DFT results

[r²SCAN+rVV10] C14H8Li2O4 [P21/c]: ⟨q_Bader⟩(Li) = 0.91 e, ⟨q_Bader⟩(H) = 0.07 e, ⟨q_Bader⟩(C) = 0.22 e, ⟨q_Bader⟩(O) = -1.35 e
[r²SCAN] CaCu5-type YbNi5: unscreened free-carrier plasma energy ħω_p = 4.26 eV, minimum principal-axis bare plasma energy ħω_p,min = 4.06 eV, lowest-energy plasmon = 8.07 eV, −ε1/ε2 at 633 nm = 0.41, solar absorptance αs (opaque) = 34 %, fraction of daylight transmitted by a 10-nm-thick film = 24 %